{"compound": "heideite (FeTi₂S₄)", "system": "(201̄) surface plane, S termination above Ti", "method": "DFT (r2SCAN)", "electron work function [eV]": 5.5}
{"compound": "Mg₂Rh₃Te(112̄0)", "space_group": "P3̄m1, trigonal", "system": "Mg₂Rh₃Te termination above Mg₂Rh₃Te", "method": "DFT (r2SCAN)", "electron work function [eV]": 4.3}